Calculated properties

1. CoSi2 (Fm-3m), fluorite-type structure, in biaxial tension in (110), equal strains in the plane, free along its normal: r2SCAN volume change (at 0.8% biaxial strain) 0.9 %, volume change (at 2% biaxial strain) 2.1 %, volume change (at 4% biaxial strain) 3.6 %
2. aqueous Ga-O scission with HF as the etching species (Ga(OH)F(H2O)-OGa(OH)2(H2O) cluster for Ga2O3), 3 further explicit waters, etchant at 1 mol/L, a path on which the metal first binds the new group: r2SCAN-D4/SMD//B3LYP-D4 (remark: this method missed its lab check; includes the metal's uptake of water; the metal may hold too few waters; forms with a further bridge, which can be much lower, were left out) Gibbs energy of the reactant complex relative to the separated reactants (25 °C) -12.3 kJ/mol, Gibbs energy of the first transition state relative to the separated reactants (Ga-F forms and 2 H transfers, 25 °C) 1.9 kJ/mol, Gibbs energy of the intermediate relative to the separated reactants (with the bond whole and a new group other than water on the metal, 25 °C) -49.3 kJ/mol, Gibbs energy of the second transition state relative to the separated reactants (Ga-O breaks, 25 °C) -13.6 kJ/mol, Gibbs energy of the product complex relative to the separated reactants (25 °C) -25.8 kJ/mol
3. unsupported 6-cation-layer HfO2 (-111) slab cleaved from the monoclinic P21/c phase, bare, doped with 1 La for Hf and 1 F for O per 44 Å² cell, dopants in the second cation layer: r2SCAN+rVV10 (remark: this method missed its lab check) segregation energy from the film's middle (negative if favorable) -0.105 eV per La
4. the gas-phase reaction BCl2(NiPr2) → BCl2 + NiPr2: r2SCAN-D4//PBE0-D3(BJ) (remark: not checked against measurements) bond dissociation enthalpy at 298 K 465.6 kJ/mol
5. the gas-phase reaction GaBr3 + H2O → GaBr2(OH) + HBr: CCSD(T)//ωB97M-V (remark: not checked against measurements; the saddle lies below the separated products; the barrier from the reactants' complex may be much higher) activation enthalpy at 298 K (one step, from separated reactants) 40.4 kJ/mol
6. 4H-SiC, substitutional Ga impurity at the Si site (GaSi), 4H polytype, hexagonal (h) Si site, charge -1, no free-carrier scattering, 1e20 defects/cm³, averaged over directions: HSE06 (partly with r2SCAN force constants) + T-matrix and Boltzmann transport (remark: the same calculation in r2SCAN missed its lab check on dopants that give free carriers; the defect's scattering is probably a little low; from a small supercell, whose images affect the defect strongly) reduction of the lattice thermal conductivity at 300 K 52 %, added thermal resistivity at 300 K 2.3 m K/kW
7. amorphous InGaZnO4 with 6.9 OH per nm², band of the O-H stretch of hydrogen-bonded OH bonded to Ga and In (one mode per cell), 1.2 nm² cell: rev-vdW-DF2 (remark: such values missed their lab check in r2SCAN+rVV10; one small patch, and a learned potential made the glass) harmonic wavenumber 3220 cm-1
8. HfAl2O5 with an amorphous structure, reaction Hf-O + HF → Hf-F + H-O of one molecule with one Hf-O bond, lowest found in a search over such bonds: rev-vdW-DF2 on r2SCAN+rVV10 geometries (remark: the same calculation in r2SCAN+rVV10 missed its lab check on reaction energies; a learned potential made the glass; the search is unsure in glasses with a metal; the attacked bond doesn't fully break) reaction energy (from the free gas and the empty glass, negative if favourable) -1.03 eV